DFT results

Formula  Symmetry  System  Functional  Remark  Substitution energy [eV]
Sr2Ag3Zn4Sn  C222  Ni substituting for Zn (site 1 of 3), 1 in 12  PBEsol  -  0.77
Sc₂Se₂Te  Immm  Sb_Te center, 1 out of 9  PBEsol  -  1.66
IrPTe  Pbca  N_P center, 1 out of 8  r²SCAN  -  3.59
Sr₄GaSi₃  Pmm2  Sn_Ga center, 1 out of 4  PBEsol  -  -0.36
wolframite-type MgMoO₄  P2/c  vanadium-on-Mo substitution, 1 out of 4  HSE06  doubtful: it includes the strain energy of another functional's geometry  1.53
CaZn2GaSi  I-4m2  Pb substituting for Ga, 1 in 5  PBEsol  doubtful  1.07
fluorite-type PtSn₂  Fm3̄m  Y_Pt center, 1 out of 8  r²SCAN  -  2.09
Y4GaAsS2  P2/m  Cl substituting for S (site 2 of 2), 1 in 8  r2SCAN+D3(BJ)-ATM  -  1.19
Sc₂IrPd₃Si₄  C222  In_Pd center (4-fold site), 1 out of 9  MS-B86bl  doubtful: it includes the strain energy of another functional's geometry  2.64
SnGe₆  Imm2  As_Ge center (site 2 of 7), 1 out of 24  r2SCAN+rVV10  doubtful: it includes the strain energy of another functional's geometry  0.61
NiAs-type aluminium arsenide  P6₃/mmc  Al-site Bi, sublattice concentration 1/18  OFR2  -  1.73
NbO-type MoN  -  F_N center, 1 out of 12  r²SCAN  -  -2.52
3R-AgAlO₂  -  Co_Al center, 1 out of 16  PBEsol  -  4.82
Pb2SnS2Se  P1  Cl substituting for Se (next to 3 Pb and 3 Sn), 1 in 6  SCAN+rVV10  doubtful: it includes the strain energy of another functional's geometry  -0.30
Sb₂Se₂Te  R3m  S_Te center, 1 out of 7  r2SCAN+D3(BJ)  -  -0.18
delafossite CuAlO₂  R3̄m  Tl_Al center, 1 out of 16  HSE06  doubtful: it includes the strain energy of another functional's geometry  8.26
Ti₂Ni  Fd3̄m  Pb_Ti center (14-fold site), 1 out of 16  PET-OMat-S (machine-learned potential)  -  0.39
Cr3Si-type Nb₃Si  -  Cu_Nb center, 1 out of 24  PET-MAD-S 1.6 (machine-learned potential)  -  0.94
Y₄RhAl  F4̄3m  Au_Rh center, 1 out of 4  PBEsol  -  0.22
LaScGa₆  P4/mmm  Zn_Ga center (next to 8 Ga, 2 La and 2 Sc), 1 out of 24  r²SCAN  -  0.21
AgZn₂AlTe₄  I4̄2m  In_Al center, 1 out of 4  HSE06  doubtful: it includes the strain energy of another functional's geometry  0.40
Zn₄SSeTe₂  R3m  Sb_Zn center (next to 3 S and 1 Te), 1 out of 16  BLYP  doubtful: it includes the strain energy of another functional's geometry  2.27
zinc-blende CdSe  F4̄3m  Bi_Cd center, 1 out of 16  r²SCAN  -  2.49
Ta₂GeO₆  Cc  Se_O center (site 4 of 6), 1 out of 24  SevenNet-l3i5 (machine-learned potential)  -  5.86